Simulation summary

At the r2SCAN+rVV10 level, InSiS3 [P-31m] (at 600 K) shows a third-order force as a percentage of the second-order force for classical thermal displacements of 22, a percent of heat-carrying phonon scattering due to four-phonon processes of 11 and an off-diagonal contribution to lattice thermal conductivity in percent of 8. At the r2SCAN level, Sr2GaGeN [P2_1/m] (at 300 K) shows a third-order force as a percentage of the second-order force for classical thermal displacements of 19, a percent of heat-carrying phonon scattering due to four-phonon processes of 7 and an off-diagonal contribution to lattice thermal conductivity in percent of 3. At the r2SCAN+U level, Ba3CoTa2O9 [P-3m1] (at 600 K) shows a third-order force as a percentage of the second-order force for classical thermal displacements of 21, a percent of heat-carrying phonon scattering due to four-phonon processes of 11 and an off-diagonal contribution to lattice thermal conductivity in percent of 20. At the r2SCAN+U level, MnVSbO6 [Pbcn] (at 600 K) shows a third-order force as a percentage of the second-order force for classical thermal displacements of 20, a percent of heat-carrying phonon scattering due to four-phonon processes of 7 and an off-diagonal contribution to lattice thermal conductivity in percent of 18.